bare TiN(100) slab, bis(ethylcyclopentadienyl)ruthenium adsorbed on a full inhibitor layer of CF3COOH (bound by CF3COOH → C2O2F3* + ½ H2; 5.6 per nm²), 1.78 nm² of surface per supercell
functional: r²SCAN+rVV10
shortest distance from the molecule's H to an inhibitor's F: 2.40 angstrom
precursor Ru height above the top non-hydrogen atom of the undisturbed layer: 3.6 angstrom
adsorbate net charge from Bader analysis: 0.31 e

O vacancy in amorphous In–Zn–O with a cation ratio In:Zn of 2:1, averaged over samples
functional: r²SCAN + transition-state theory
remark: a learned potential made the glass; not checked against measurements
activation energy of the defect diffusion coefficient, charge +2, 100–400 °C: 1.09 eV

amorphous In-Zn-O with In:Zn = 1:5, Zn atom (with a share of the trapped electrons; neighbours O at 1.98, 1.99 and 2.00 Å; nearest metal In at 2.60 Å; 2.25 Å from the defect) at interstitial H (charge -1; as a hydroxyl; nearest metals Zn at 2.3 Å, Zn at 2.3 Å, Zn at 2.6 Å, Zn at 2.7 Å and Zn at 2.9 Å)
functional: r²SCAN ΔSCF
remark: not checked against measurements; a learned potential made the glass; it may ionize in a larger cell; metals trap two of the electrons, and in HSE06 such forms are almost never as stable as charge +1; without the cell's charged background, about 0.2 eV higher per unit of positive charge
EB(Zn 2p) − ⟨EB(Zn 2p, defect-free film)⟩: -0.22 eV

bulk Ge (Fd-3m) containing B_Ge defects at a site fraction of 1.85% (8.1×10²⁰ cm⁻³), periodic charge-neutral doping, pristine r2SCAN lattice constants
functional: r²SCAN
remark: not checked against measurements
calculated lattice-strain component of ΔEg upon doping: 0.059 eV

polar Pca2₁ phase of Hf₀.₅Zr₀.₅O₂ with 3.12 cat.% Ca and compensating vacancies on 1.56% of O sites, (001) thin film under -2% biaxial strain, one quasirandom Zr₁₆Hf₁₅CaO₆₃ supercell
functional: LDA
remark: not checked against measurements
mean strain-clamped static permittivity, electronic plus ionic: 22.0
static dielectric constant perpendicular to the film plane at constant strain: 24.5
⟨ε∞⟩: 5.27
static dielectric constant along the long a axis at fixed strain: 18.9
static dielectric constant along b at fixed strain: 22.7
static dielectric constant along the polar c axis at fixed strain: 24.5

β-Si₃N₄ (space group P6₃/m, No. 176), nearest-neighbor Mg_Si–Vac_N pair, charge +1, on the N site with 3 Si at 1.73 Å, atom: N with 2 Si at 1.65 to 1.66 Å and 1 Mg at 1.90 Å, 1.9 Å from the defect
functional: HSE06 ΔSCF on r²SCAN geometries
remark: such values missed their lab check
N 1s core-level shift relative to the same site in the perfect crystal: -1.26 eV
N 1s XPS chemical shift vs. the mean of all nitrogen sites in the defect-free crystal: -1.16 eV

dissociative electron attachment to gas-phase CoF₂(OH) producing CoF₂⁻ and OH
functional: r²SCAN-D4//ωB97X-D3(BJ)
remark: not checked against measurements
thermochemical threshold at 0 K: 0.62 eV

aqueous cleavage of the In-O bond of In(OH)2(H2O)-OZn(OH)(H2O)2 (a cluster model of an oxide of In, Ga, Zn or Sn, such as IGZO or ITO) by HF2⁻, 1 M etchant, 3 more waters treated explicitly, bond from the metal to the incoming group forms first
functional: PBE0-D3(BJ)/SMD//B3LYP-D4
remark: this method missed its lab check; the metal has fewer neighbors than in many solids, so may react far more easily than its film; the metal may hold too few waters; ωB97M-V's barriers on metals are below measured ones; forms with a further bridge, which can be much lower, were left out
activation free energy at 25 °C (largest rise from the reactants or any earlier minimum): 26.3 kJ mol⁻¹
log10 of the pseudo-first-order Eyring rate constant per bond in s⁻¹ at 25 °C and 1 mol/L etchant: 8.2

fragmentation of Ir(211)-bound BH₂OC(CF₃)(CHC(CF₃)(O)) into BH₂ and hexafluoroacetylacetonate (hfac) adsorbates, hfac: hexafluoroacetylacetonate
functional: r²SCAN+rVV10//rev-vdW-DF2
remark: the same calculation in rev-vdW-DF2 missed its lab check; a lower path, on which other bonds change too, may exist; the barrier may be far too high, as the path may not begin at the reactant's lowest pose; further bonds break past the saddle
Ea,app (from the gas-phase reactant): -2.56 eV

gaseous BClBr2, name: dibromochloroborane
functional: ωB97M-V//ωB97X-D3(BJ)
cation relaxation energy (E_relaxed − E_neutral geometry): -0.35 eV
energy change of the anion on relaxation from the neutral geometry: -0.54 eV

amorphous phase of InGaZnO₄ (270 K/ps quench), O atom (of a hydroxyl; neighbours Ga at 2.00 Å (which has 4 O), Zn at 2.04 Å (4 O), Zn at 2.10 Å (4 O); H at 0.983 Å; 0.98 Å from the defect) at interstitial H (charge +1; as a hydroxyl; nearest metals Ga at 2.4 Å, Zn at 2.4 Å, Zn at 2.6 Å, Zn at 2.9 Å and Zn at 3.2 Å)
functional: r²SCAN with half a core hole
remark: such values missed their lab check; a learned potential made the glass
defect-induced shift of the same atom's O K-edge onset: 2.80 eV
O K-edge absorption centroid shift relative to the same atom without the defect: 1.55 eV

gaseous GaCl2(AsH3), name: (arsine)dichlorogallium
functional: binary-encounter-Bethe (BEB) theory on Hartree-Fock orbitals with an ωB97M-V threshold
remark: not checked against measurements
Maxwellian electron-impact ionization rate coefficient at Te = 2 eV: 4.8e-16 m³/s
Maxwellian electron-impact ionization rate coefficient at Te = 3 eV: 3.5e-15 m³/s
Maxwellian electron-impact ionization rate coefficient at Te = 5 eV: 2.2e-14 m³/s
Maxwellian electron-impact ionization rate coefficient at Te = 10 eV: 1.1e-13 m³/s

single interstitial Y atom in a-Si₃N₄, charge state +1, EF at midgap, averaged over the lowest-energy site of each cell
functional: HSE06 on r²SCAN geometries
remark: not checked against measurements; a learned potential made the glass; the guest binds to a flaw of the glass in some cells; the glass settled further in some cells
solution energy relative to a free Y atom: -5.77 eV

Si, point defect Beᵢ, total magnetic moment 0 μB for q = +2 and 1 μB for q = +1
functional: r²SCAN
remark: such values missed their lab check
reorganization energy in charge state +2, from the optimized geometry of charge state +1: 0.11 eV
reorganization energy in charge state +1, from the optimized geometry of charge state +2: 0.01 eV

bare W(110), C atom (in C8H10O2Ru; bonded to 3 C and Ru; one of 2 alike) of the adsorbed product of the step Ru(dmbd)(CO)3 → Ru(dmbd)(CO)2* + CO* (dmbd = 2,3-dimethylbutadiene), coverage 0.88 per nm²
functional: PBEsol ΔSCF on r²SCAN+rVV10 geometries
remark: not checked against measurements; the product may have lower forms; a charge-transfer final state, so the main line may lie higher
core-level C 1s binding-energy shift (relative to C bonded to 3 C and Ru in gaseous Ru(dmbd)(CO)3, after adding the adsorbate-free surface's work function): -1.72 eV

oxygen vacancy in amorphous In–Ga–Zn–O (In:Ga:Zn = 4:2:3), model 1 (168 atoms/cell)
functional: HISS + transition-state theory with r²SCAN prefactors
remark: a learned potential made the glass; not checked against measurements
activation energy of the defect diffusion coefficient, charge +2, 100–400 °C: 1.97 eV
log₁₀(D₀ / cm² s⁻¹) for charge state +2, 100–400 °C: 0.3